First-principles data

When the (010) facet of ordered W0.5Mo0.5 in Cmmm, #65 (d_slab = 4.5 Å) is calculated with EAM (force field), the surface energy σ is 2.36 J m-2.

We ran revPBE on the (110) facet of MgAg in Pm-3m, #221 (d_slab = 6.9 Å) and found that its surface energy σ is 0.84 J m-2.

When the (010) facet of Ga2AlPAs2 in Imm2, #44 (d_slab = 18.0 Å) is calculated with PBE, the surface energy σ is 0.55 J m-2.

When the (001) facet of fcc Ag (d_slab = 12.2 Å) is calculated with LDA (remark: doubtful: it includes the strain energy of another functional's geometry), the surface energy σ is 1.26 J m-2. In experiments on Ag (Fm-3m), the mean surface energy is 1.1 J/m² (solid-vapour, at the melting point).